CePtBr6 (space group C2/m) / r2SCAN + spin-orbit coupling / valence spin splitting 0.00 meV / valence spin splitting coefficient α 0.00 eV Å / conduction spin splitting 0.00 meV / conduction spin splitting coefficient α 0.00 eV Å
MnTeO3 (manganese tellurite) (space group Pnma) / r2SCAN+U / electron effective mass 0.97 m_e
BaCaInN (space group Cmcm) / r2SCAN+rVV10 / absorption of a small sphere in water (400 to 700 nm) 18 μm²/μm³ / absorption of a small sphere in water (700 to 1350 nm) 9.6 μm²/μm³
KAsO3 (potassium metaarsenate) (space group P2_12_12_1) / DFT (r2SCAN) / electron density of states mass 0.60 m_e / effective density of conduction states at 300 K 1.2e+19 per cm³ / distance to the next conduction band 0.49 eV / hole mass 9.6 m_e / hole density of states mass 12 m_e / effective density of valence states at 300 K 1e+21 per cm³
Li3Gd(BO3)2 (space group P2_1/c) / DFT (r2SCAN) / bulk modulus 86 GPa
V2Ru5Rh (space group I4/mmm) / DFT (r2SCAN) / mean Bader basin volume (V) 9.1 Å³ / mean Bader basin volume (Ru) 14.9 Å³ / mean Bader basin volume (Rh) 15.0 Å³
orthorhombic potassium cadmium fluoride / DFT (r2SCAN) / hole mass (along b) 1.2 m_e / hole mass (along a) 1.4 m_e / hole mass (along c) 1.5 m_e
TlHIBr (space group R3m) / r2SCAN+rVV10 / calculated least direct gap with spin-orbit coupling 3.29 eV
KLi2AgBr4 (space group I-42m) / r2SCAN+rVV10 / hole mass (in the ab plane) 17 m_e / hole mass (along c) 5.3 m_e
Ba5Ge3F (space group I4/mcm) / DFT (r2SCAN) / mean interband ε2 from 800 to 2500 nm 5.2
Y6AtO12 (space group R-3) / DFT (r2SCAN) / formation energy -3.2 eV/atom
Sb2(HPO3)3 (space group P-1) / hybrid DFT (HSE06) / calculated least direct gap 5.33 eV / calculated band gap with spin-orbit coupling 5.18 eV / calculated least direct gap with spin-orbit coupling 5.28 eV
YScPt2 (space group P4/mmm) / DFT (r2SCAN) / states at the Fermi level 0.52 per eV per atom
Mg2Ir2Al (space group P4/mbm) / DFT (r2SCAN) / resistivity times mean free path along worst axis 57.6 ×10⁻¹⁶ Ω m²
HfGeBr6 (space group C2/m) / hybrid DFT (HSE06) / calculated least direct gap 3.16 eV / calculated band gap with spin-orbit coupling 3.05 eV / calculated least direct gap with spin-orbit coupling 3.08 eV
Na2LiInP2 (space group Ibam) / DFT (r2SCAN) / electron effective mass 0.62 m_e
BaSi2O2N2 (space group Cmc21) / DFT (r2SCAN) / field gradient Vzz (O) 3.01 ×10²¹ V/m² / field gradient's asymmetry (O) 0.40 / quadrupole coupling size (O) 1.86 MHz / highest NQR line (O) 0.543 MHz / field gradient Vzz (N) -3.62 ×10²¹ V/m² / field gradient's asymmetry (N) 0.07
TaIrZn (space group P-62m) / DFT (r2SCAN) / elastic constant (C11) 380 GPa / elastic constant (C12) 197 GPa / elastic constant (C13) 169 GPa / elastic constant (C33) 298 GPa / elastic constant (C44) 70.2 GPa
Al2S2IBr (space group Cm) / r2SCAN+rVV10 / band centre from the valence band top (filled shells, Br 4p) -2.77 eV
Tl2MgNp3O12 (space group P-1) / r2SCAN+U / volume 18 Å³/atom
Zr4SnC3 (space group P63/mmc) / DFT (r2SCAN) / bulk modulus 170 GPa
PbTi2O5 (space group Pmmn) / DFT (r2SCAN) / mean Bader charge (Pb) 1.49 e / mean Bader charge (Ti) 2.26 e / mean Bader charge (O) -1.20 e
Ni3Ir (space group C2/m) / DFT (r2SCAN) / magnetisation 0.69 T / spin polarisation at Fermi level -48 %
CdFeTeO6 (space group P4_2nm) / hybrid DFT (HSE06) / sizes of the largest moments within atomic spheres (Fe) 3.91 μB / sizes of the largest moments within atomic spheres (O) 0.21 μB